Simulation summary

When Ta5Sb (space group Cmmm) is calculated with PBEsol, the cell volume per atom is 18.0 Å³ per atom.
When LaMn₂GeSi (space group I4mm) ((001) plane strained biaxially by +1%) is calculated with PET-OMat-S (machine-learned potential), the cell volume per atom is 17.7 Å³ per atom.